| Formula | Case | Method | Remark | Result |
|---|---|---|---|---|
| amorphous Si₃N₄ surface with 4.3 NH₂ nm⁻² and 4.3 NH nm⁻² | reaction Mo(MeCp)(CO)2(NO) → Mo(MeCp)(CO)(NO)* + CO (Mo(MeCp)(CO)2(NO) = dicarbonyl(methylcyclopentadienyl)(nitrosyl)molybdenum), 1.16 nm² cell, gas at 10 Pa | transition-state theory on HSE06-D3(BJ)//r²SCAN+rVV10 | not checked against measurements; its edge-sharing tetrahedra may be unusually reactive; one patch of a glass that a learned potential made; the slab has a lower form | Arrhenius activation energy of desorption of the gaseous product (250 °C) 0.11 eV; log10 of the rate constant of desorption of the gaseous product in s⁻¹ (250 °C) 12.8 |
| amorphous Al2O3 with 7.2 OH per nm² | reaction O-H* + HfCp2Me2 → O-Hf(C5H5)2Me* + CH4 (HfCp2Me2 = bis(cyclopentadienyl)dimethylhafnium), 1.11 nm² cell, gas at 10 Pa | transition-state theory on ωB97M-V//r²SCAN+rVV10 | not checked against measurements; one patch of a glass that a learned potential made; the slab has a lower form | Arrhenius activation energy of desorption of the gaseous product (250 °C) 0.13 eV; log10 of the rate constant of desorption of the gaseous product in s⁻¹ (250 °C) 12.7 |
| amorphous SiO2 with 4.1 OH per nm² | reaction [CH3O3S]* + Hf(NMe2)4 → NMe2* + [CH3O3S]Hf(NMe2)3 (Hf(NMe2)4 = tetrakis(dimethylamido)hafnium) at a full inhibitor layer of methanesulfonic acid (bound by MeSO3H + OH* → CH3SO3* + H2O; 3.4 per nm²), 1.45 nm² cell, gas at 10 Pa | transition-state theory on r²SCAN+rVV10 | not checked against measurements; one patch of a glass that a learned potential made; the separated products may be too high; the slab has a lower form; with estimated vibrations | Arrhenius activation energy of desorption of the gaseous product (250 °C) 0.84 eV; log10 of the prefactor of desorption of the gaseous product in s⁻¹ (250 °C) 21.1; log10 of the rate constant of desorption of the gaseous product in s⁻¹ (250 °C) 13.0 |
| W native oxide, modeled as a-WO₃ with 4.1 OH/nm² | reaction O-H* + Ru(acac)2(CO)2 → O-Ru(acac)(CO)2* + Hacac (Ru(acac)2(CO)2 = bis(acetylacetonato)dicarbonylruthenium), 1.46 nm² cell, gas at 10 Pa | transition-state theory on HSE06-D3(BJ)//r²SCAN+rVV10 | not checked against measurements; one patch of a glass that a learned potential made | Arrhenius activation energy of desorption of the gaseous product (250 °C) 0.82 eV; log10 of the rate constant of desorption of the gaseous product in s⁻¹ (250 °C) 10.7 |
| amorphous HfO₂ film surface with an areal OH density of 6.7/nm² | reaction O-H* + Ti(NMe2)4 → O-Ti(NMe2)3* + HNMe2 (Ti(NMe2)4 = tetrakis(dimethylamido)titanium), 1.19 nm² cell, gas at 10 Pa | transition-state theory on ωB97M-V//r²SCAN+rVV10 | not checked against measurements; one patch of a glass that a learned potential made; other bonds change too | Arrhenius activation energy of desorption of the gaseous product (250 °C) 0.75 eV; log10 of the rate constant of desorption of the gaseous product in s⁻¹ (250 °C) 12.1 |
| amorphous Ta₂O₅ film surface with an areal OH density of 4.7/nm² | reaction C4H12NOSi* + H2O → C4H13NOSi + OH* at a full inhibitor layer of bis(dimethylamino)dimethylsilane (bound by SiMe2(NMe2)2 + H* → SiC4H12N* + C2H7N; 3.1 per nm²), 1.27 nm² cell, gas at 10 Pa | transition-state theory on r²SCAN+rVV10 | this method missed its lab check on layers' densities and losses; one patch of a glass that a learned potential made; the slab has a lower form | Arrhenius activation energy of desorption of the gaseous product (250 °C) 0.59 eV; log10 of the prefactor of desorption of the gaseous product in s⁻¹ (250 °C) 18.1; log10 of the rate constant of desorption of the gaseous product in s⁻¹ (250 °C) 12.3 |
| Cu(111) (clean surface) | reaction [C6H6N]* + Hf(OtBu)4 → OtBu* + [C6H6N]Hf(OtBu)3 (Hf(OtBu)4 = tetrakis(tert-butoxo)hafnium) at a full inhibitor layer of aniline (bound by aniline → C6H6N* + ½ H2; 5.4 per nm²), 1.48 nm² cell, gas at 10 Pa | transition-state theory on optB88-vdW//r²SCAN+rVV10 | not checked against measurements; a surface atom is drawn up, over an unknown barrier; with estimated vibrations | Arrhenius activation energy of desorption of the gaseous product (250 °C) 1.84 eV; log10 of the rate constant of desorption of the gaseous product in s⁻¹ (250 °C) 1.9 |
| Cu₂O(100) with 5.6 bridging OH per 100 Å² (model for the native oxide on copper) | reaction O-H* + WCl5 → O-WCl4* + HCl, 1.43 nm² cell, gas at 10 Pa | transition-state theory on HSE06-D3(BJ)//r²SCAN+rVV10 | not checked against measurements; a lower, reacted state exists; with estimated vibrations | Arrhenius activation energy of desorption of the gaseous product (250 °C) 0.26 eV; log10 of the rate constant of desorption of the gaseous product in s⁻¹ (250 °C) 12.3 |
| hydroxylated monoclinic ZrO₂ (1̄11) surface with a bridging OH density of 4.5 nm⁻² | reaction OH* + BuPO3H2 → O2P(OH)Bu* + H2O (BuPO3H2 = butylphosphonic acid), 1.33 nm² cell, gas at 10 Pa | transition-state theory on rev-vdW-DF2//r²SCAN+rVV10 | not checked against measurements; an upper limit; with estimated vibrations | Arrhenius activation energy of desorption of the gaseous product (250 °C) 1.21 eV; log10 of the rate constant of desorption of the gaseous product in s⁻¹ (250 °C) 4.7 |
| Ru(0001) (clean surface) | reaction [C4H10O3P]H* + Hf(NMe2)4 → [C4H10O3P]Hf(NMe2)3* + HNMe2 (Hf(NMe2)4 = tetrakis(dimethylamido)hafnium) at a full inhibitor layer of butylphosphonic acid (bound by BuPO3H2 → PC4H10O3* + ½ H2; 5.7 per nm²), less one molecule per cell,, 1.57 nm² cell, gas at 10 Pa | transition-state theory on optB88-vdW//r²SCAN+rVV10 | not checked against measurements; a chelated product may be lower; a product has no bond to the surface, and might desorb; the reference layer relaxed to a lower form; the separated products may be too high; with estimated vibrations | Arrhenius activation energy of desorption of the gaseous product (250 °C) 1.00 eV; log10 of the rate constant of desorption of the gaseous product in s⁻¹ (250 °C) 8.4 |
| TiN(111), with a full layer of O in the places of the next N, and H on one O in three | reaction Ru(chd)(CO)3 → Ru(chd)(CO)2* + CO (Ru(chd)(CO)3 = tricarbonyl(1,3-cyclohexadiene)ruthenium), 0.93 nm² cell, gas at 10 Pa | transition-state theory on optB88-vdW//r²SCAN+rVV10 | not checked against measurements | Arrhenius activation energy of desorption of the gaseous product (250 °C) 0.25 eV; log10 of the rate constant of desorption of the gaseous product in s⁻¹ (250 °C) 12.1 |
| amorphous TiO₂ film surface with an areal OH density of 4.1/nm² | reaction O-H* + Hf(NMe2)4 → O-Hf(NMe2)3* + HNMe2 (Hf(NMe2)4 = tetrakis(dimethylamido)hafnium) at a full inhibitor layer of aniline (bound by aniline + OH* → C6H6N* + H2O; 2.7 per nm²), less one molecule per cell,, 1.46 nm² cell, gas at 10 Pa | transition-state theory on rev-vdW-DF2//r²SCAN+rVV10 | not checked against measurements; one patch of a glass that a learned potential made; the separated products may be too high; with estimated vibrations | Arrhenius activation energy of desorption of the gaseous product (250 °C) 0.96 eV; log10 of the rate constant of desorption of the gaseous product in s⁻¹ (250 °C) 8.8 |